Simulation summary

[B3LYP-D4/C-PCM with no outer waters] [Ce(C5H7NO4)(H2O)5]⁺ in aqueous solution, square antiprismatic, doublet, ligand bound by 1 amine N and 2 carboxyl O; ligand, in any protonation state: L-glutamate: minimum Ce–O_carboxyl bond distance = 2.413 Å, longest Ce–O(carboxyl) bond length = 2.424 Å, bond distance between the cerium centre and the ligand's amine N atom = 2.668 Å, shortest Ce–O(aqua) bond length = 2.593 Å, greatest cerium–oxygen bond length to an aqua ligand = 2.629 Å